Calculated properties

Calculations on the (100) surface of BaZn3Ga (I4mm) (4.5 Å film) with HSE06 hybrid DFT (remark: doubtful: it includes the strain energy of another functional's geometry) yield a surface energy per unit area of 0.8 J/m^2. Calculations on a (11-20) slab of trigonal Ba2MgSn6 (No. 164) (13.9 Å film) with vdW-DF (remark: doubtful: it includes the strain energy of another functional's geometry) yield a surface energy per unit area of 0.5 J/m^2. Calculations on the (10-10) surface of Sc3As2S (P-3m1) (6.5 Å film) with GGA-PBEsol yield a surface energy per unit area of 2.0 J/m^2. Calculations on a (101) slab of tetragonal La5YAg4 (No. 123) (11.0 Å film) with r²SCAN+rVV10+SOC (remark: doubtful: it includes the strain energy of another functional's geometry) yield a surface energy per unit area of 1.2 J/m^2. Calculations on a (110) slab of tetragonal Zr3Se (No. 82) (7.8 Å film) with HSE06 hybrid DFT (remark: doubtful: it includes the strain energy of another functional's geometry) yield a surface energy per unit area of 1.5 J/m^2. With GGA-PBEsol, we obtain for the (100) surface of Ag2S3 (Fdd2) (15.0 Å film) a surface energy per unit area of 0.5 J/m^2. With PET-OMat-S (machine-learned potential), we obtain for a (100) slab of tetragonal HfCu4Zn4 (No. 139) (8.4 Å film) a surface energy per unit area of 1.3 J/m^2. With BEEF-vdW, we obtain for a (100) slab of tetragonal V3Ru4Ni (No. 139) (8.4 Å film) (remark: doubtful: it includes the strain energy of another functional's geometry) a surface energy per unit area of 2.5 J/m^2. Calculations on a (001) slab of tetragonal TiV (No. 129) (6.4 Å film) with HISS (remark: doubtful: it includes the strain energy of another functional's geometry) yield a surface energy per unit area of 1.5 J/m^2. Calculations on a (10-10) slab of hexagonal CaCuBi (No. 189) (6.2 Å film) with HSE06 hybrid DFT (remark: doubtful: it includes the strain energy of another functional's geometry) yield a surface energy per unit area of 0.8 J/m^2. With HSE06 hybrid DFT, we obtain for a (11-20) slab of trigonal Hf3NbAl2C2 (No. 156) (4.8 Å film) (remark: doubtful: it includes the strain energy of another functional's geometry) a surface energy per unit area of 2.5 J/m^2. Calculations on the (11-20) surface of LiSrP (P63/mmc) (10.9 Å film) with AM05 (remark: doubtful: it includes the strain energy of another functional's geometry) yield a surface energy per unit area of 1.0 J/m^2. Calculations on a (100) slab of monoclinic Ca3Ir2B (No. 15) (4.5 Å film) with MACE-MPA-0 (machine-learned potential) yield a surface energy per unit area of 0.7 J/m^2. Calculations on a (11-20) slab of rhombohedral Zr2Ni3Sn2 (No. 160) (6.5 Å film) with GGA-PBEsol yield a surface energy per unit area of 1.8 J/m^2. With GGA-PBEsol, we obtain for the (110) surface of MoPt2Ag (P4/mmm) (5.9 Å film) a surface energy per unit area of 2.4 J/m^2. With PET-OMat-S (machine-learned potential), we obtain for the (11-20) surface of AuCrTe2 (R-3m) (9.9 Å film) a surface energy per unit area of 0.4 J/m^2. Calculations on a (110) slab of tetragonal RuIrO4 (No. 109) (11.2 Å film) with SevenNet-0 (machine-learned potential) yield a surface energy per unit area of 1.3 J/m^2. Calculations on a (010) slab of orthorhombic PtNi5Al6 (No. 65) (18.5 Å film) with r²SCAN+rVV10 yield a surface energy per unit area of 2.0 J/m^2. With DFT-LDA, we obtain for a (100) slab of TiSi2-type RuAl2 (5.9 Å film) (remark: doubtful: it includes the strain energy of another functional's geometry) a surface energy per unit area of 2.6 J/m^2. Calculations on a (110) slab of tetragonal Sc3RhNi2 (No. 123) (6.6 Å film) with HSE06 hybrid DFT (remark: doubtful: it includes the strain energy of another functional's geometry) yield a surface energy per unit area of 1.5 J/m^2. With r²SCAN-L, we obtain for a (100) slab of tetragonal Sc3GeN (No. 127) (12.2 Å film) (remark: doubtful: it includes the strain energy of another functional's geometry) a surface energy per unit area of 1.3 J/m^2. With DFT-LDA, we obtain for a (101) slab of tetragonal Y4Sc3 (No. 139) (13.6 Å film) (remark: doubtful: it includes the strain energy of another functional's geometry) a surface energy per unit area of 1.3 J/m^2. With GGA-PBEsol, we obtain for a (100) slab of orthorhombic La3Mn2N5 (No. 71) (7.2 Å film) (remark: not the ground state) a surface energy per unit area of 1.5 J/m^2. With HSE06 hybrid DFT, we obtain for a (100) slab of monoclinic Pt4CuGa (No. 12) (11.0 Å film) (remark: doubtful: it includes the strain energy of another functional's geometry) a surface energy per unit area of 1.8 J/m^2.